{"compound": "RhCrF₆", "space_group": "R3̄", "system": "temperature: 300", "method": "HSE06", "relative weight of the four-phonon channel in the scattering of phonons that carry heat, from HSE06-based Boltzmann transport at 300 K [%]": 6.7, "phonon mean free path at 50% cumulative lattice thermal conductivity at 300 K (BTE, HSE06) [nm]": 49.7}
{"compound": "EuTa2WS6", "space_group": "Amm2", "system": "temperature: 300", "method": "HSE06", "relative weight of the four-phonon channel in the scattering of phonons that carry heat, from HSE06-based Boltzmann transport at 300 K [%]": 7.1, "phonon mean free path at 50% cumulative lattice thermal conductivity at 300 K (BTE, HSE06) [nm]": 43.5}
{"compound": "chromium(II) fluoride", "space_group": "Pbca", "system": "temperature: 300", "method": "HSE06", "relative weight of the four-phonon channel in the scattering of phonons that carry heat, from HSE06-based Boltzmann transport at 300 K [%]": 18.1, "phonon mean free path at 50% cumulative lattice thermal conductivity at 300 K (BTE, HSE06) [nm]": 6.7}
{"compound": "potassium dithioferrate", "space_group": "P2₁/c", "system": "temperature: 300", "method": "HSE06", "relative weight of the four-phonon channel in the scattering of phonons that carry heat, from HSE06-based Boltzmann transport at 300 K [%]": 21.0, "phonon mean free path at 50% cumulative lattice thermal conductivity at 300 K (BTE, HSE06) [nm]": 2.9}
{"compound": "chrisstanleyite (Pd₃Ag₂Se₄)", "system": "temperature: 300", "method": "HSE06", "relative weight of the four-phonon channel in the scattering of phonons that carry heat, from HSE06-based Boltzmann transport at 300 K [%]": 13.9, "phonon mean free path at 50% cumulative lattice thermal conductivity at 300 K (BTE, HSE06) [nm]": 29.7}
{"compound": "SnAs₂", "space_group": "Pnma", "system": "temperature: 300", "method": "HSE06", "relative weight of the four-phonon channel in the scattering of phonons that carry heat, from HSE06-based Boltzmann transport at 300 K [%]": 10.2, "phonon mean free path at 50% cumulative lattice thermal conductivity at 300 K (BTE, HSE06) [nm]": 41.8}
{"compound": "nickel orthosilicate spinel", "system": "temperature: 300", "method": "HSE06", "relative weight of the four-phonon channel in the scattering of phonons that carry heat, from HSE06-based Boltzmann transport at 300 K [%]": 2.9, "phonon mean free path at 50% cumulative lattice thermal conductivity at 300 K (BTE, HSE06) [nm]": 115.4}
{"compound": "SnGeSi₄", "space_group": "R3̄m", "system": "temperature: 300", "method": "HSE06", "relative weight of the four-phonon channel in the scattering of phonons that carry heat, from HSE06-based Boltzmann transport at 300 K [%]": 9.2, "phonon mean free path at 50% cumulative lattice thermal conductivity at 300 K (BTE, HSE06) [nm]": 127.6}
{"compound": "Nb₂SiTe₄", "space_group": "P1̄", "system": "temperature: 300", "method": "HSE06+D3", "relative weight of the four-phonon channel in the scattering of phonons that carry heat, from HSE06-based Boltzmann transport at 300 K [%]": 2.1, "phonon mean free path at 50% cumulative lattice thermal conductivity at 300 K (BTE, HSE06) [nm]": 121.8}
{"compound": "Ga₄Zn₂Ir₄OsRuGe₄", "space_group": "Pnn2", "system": "temperature: 300", "method": "HSE06", "relative weight of the four-phonon channel in the scattering of phonons that carry heat, from HSE06-based Boltzmann transport at 300 K [%]": 9.0, "phonon mean free path at 50% cumulative lattice thermal conductivity at 300 K (BTE, HSE06) [nm]": 30.2}
{"compound": "molybdenum trifluoride", "space_group": "P6₃22", "system": "temperature: 300", "method": "HSE06", "relative weight of the four-phonon channel in the scattering of phonons that carry heat, from HSE06-based Boltzmann transport at 300 K [%]": 9.7, "phonon mean free path at 50% cumulative lattice thermal conductivity at 300 K (BTE, HSE06) [nm]": 43.5}
{"compound": "cuprous chromite", "space_group": "R3̄m", "system": "temperature: 300", "method": "HSE06", "relative weight of the four-phonon channel in the scattering of phonons that carry heat, from HSE06-based Boltzmann transport at 300 K [%]": 9.6, "phonon mean free path at 50% cumulative lattice thermal conductivity at 300 K (BTE, HSE06) [nm]": 222.1}
{"compound": "V₄SrO₉", "space_group": "P4/n", "system": "temperature: 300", "method": "HSE06", "relative weight of the four-phonon channel in the scattering of phonons that carry heat, from HSE06-based Boltzmann transport at 300 K [%]": 6.5, "phonon mean free path at 50% cumulative lattice thermal conductivity at 300 K (BTE, HSE06) [nm]": 48.0}
{"compound": "CsB6As5", "space_group": "C2/m", "system": "temperature: 300", "method": "HSE06", "relative weight of the four-phonon channel in the scattering of phonons that carry heat, from HSE06-based Boltzmann transport at 300 K [%]": 2.0, "phonon mean free path at 50% cumulative lattice thermal conductivity at 300 K (BTE, HSE06) [nm]": 19.2}
{"compound": "V₃HfO₈", "space_group": "Pc", "system": "temperature: 300", "method": "HSE06", "relative weight of the four-phonon channel in the scattering of phonons that carry heat, from HSE06-based Boltzmann transport at 300 K [%]": 5.2, "phonon mean free path at 50% cumulative lattice thermal conductivity at 300 K (BTE, HSE06) [nm]": 27.6}
{"compound": "GeVO₄", "space_group": "I4₁md", "system": "temperature: 300", "method": "HSE06", "relative weight of the four-phonon channel in the scattering of phonons that carry heat, from HSE06-based Boltzmann transport at 300 K [%]": 5.5, "phonon mean free path at 50% cumulative lattice thermal conductivity at 300 K (BTE, HSE06) [nm]": 50.7}